* HfTi2S6 (C2/m): rVV10 frequency of the highest optical mode at Γ in the computed cell 346.2 cm-1
* AuNa4IBrCl (P2/m, no. 10): r2SCAN+D4 frequency of the highest optical mode at Γ in the computed cell 200.4 cm-1, enthalpy of mixing ΔH_mix from the P2/m end members Na4AuBr2Cl and Na4AuI2Cl -1.749 meV atom⁻¹
* Zn2CdSe3 (Cmc21): PBEsol frequency of the highest optical mode at Γ in the computed cell 219.6 cm-1, enthalpy of mixing ΔH_mix from the P63mc end members CdSe and ZnSe 2.152 meV atom⁻¹
* CdKCl2Br (P4/mmm, no. 123): PBEsol frequency of the highest optical mode at Γ in the computed cell 274.3 cm-1
* SnPbCa2O6 (P21/c, no. 14): r2SCAN frequency of the highest optical mode at Γ in the computed cell 663.6 cm-1
* ZrMnAu2Se4 (Fmm2, no. 42): HSE06 frequency of the highest optical mode at Γ in the computed cell 258.7 cm-1, largest atomic spin magnetic moment 4.545 μB
* In2AgLiSe2S2 (C2, no. 5): AM05 frequency of the highest optical mode at Γ in the computed cell 371.7 cm-1, enthalpy of mixing ΔH_mix from the I-4 end members LiAgIn2S4 and LiAgIn2Se4 1.238 meV atom⁻¹
* SnSiGe2 (Pm): GFN1-xTB (tight binding) frequency of the highest optical mode at Γ in the computed cell 368.8 cm-1, enthalpy of mixing ΔH_mix from the R3m end members SnGe3 and SnSi3 -51.78 meV atom⁻¹
* GaInAg2SSe3 (P1, no. 1): HSE06 frequency of the highest optical mode at Γ in the computed cell 328.2 cm-1, enthalpy of mixing ΔH_mix from the C2 end members Ag2In2SSe3 and Ag2Ga2SSe3 0.581 meV atom⁻¹
* HfInN2 (P4/mmm): MACE-MPA-0 (machine-learned potential) frequency of the highest optical mode at Γ in the computed cell 413.2 cm-1, enthalpy of mixing ΔH_mix from the Fm-3m end members HfN and InN 162.4 meV atom⁻¹
* Sn2AuNi2Pd (Cmmm, no. 65): MACE-MPA-0 (machine-learned potential) frequency of the highest optical mode at Γ in the computed cell 218.8 cm-1
* L12 CuPt3 (Pm-3m, no. 221): PET-OMat-S (machine-learned potential) frequency of the highest optical mode at Γ in the computed cell 214.8 cm-1
* PTO (PbTiO3) (Imma, no. 74): BEEF-vdW frequency of the highest optical mode at Γ in the computed cell 755.1 cm-1
* Li2Ge2AsP (Pm, no. 6): r2SCAN frequency of the highest optical mode at Γ in the computed cell 354.0 cm-1
* niobium(V) oxide (Nb2O5) (Pmmn, no. 59): HSE06+D3(BJ) frequency of the highest optical mode at Γ in the computed cell 1014 cm-1
* Ag2ScLaF8 (I4/mmm, no. 139): r2SCAN+D3(BJ)-ATM frequency of the highest optical mode at Γ in the computed cell 460.4 cm-1